## LiO8 (C2/m)
PBE+D3(BJ) results
lattice parameter a: 7.988 angstrom
unit-cell edge length b: 5.989 angstrom
cell length c: 4.218 angstrom
mass density: 2.387 g/cm3
average nearest-neighbor distance ⟨dNN⟩: 1.344 angstrom
conventional-cell β: 111.5 deg

## V₃Sb₂O₈ (P2₁/c)
PBE+U results
lattice parameter a: 6.020 angstrom
unit-cell edge length b: 9.174 angstrom
cell length c: 9.191 angstrom
conventional-cell β: 127.8 deg

## YHF (F-43m), external pressure of 12 GPa
DFT (PBE) results
lattice parameter a: 5.233 angstrom
mass density: 5.048 g/cm3
average nearest-neighbor distance ⟨dNN⟩: 2.266 angstrom
mean bond length between the Y site and its 8 nearest neighbours: 2.266 angstrom

## TaW₄GeSi₉ (I4mm), (001) biaxial strain, ε = +0.5%
DFT (PBE) results
lattice parameter a: 3.266 angstrom
cell length c: 39.85 angstrom
mass density: 9.702 g/cm3
average nearest-neighbor distance ⟨dNN⟩: 2.625 angstrom
minimum first-shell coordination distance d_min of Ta: 2.678 angstrom
largest Ta–ligand distance in the first coordination shell: 2.698 angstrom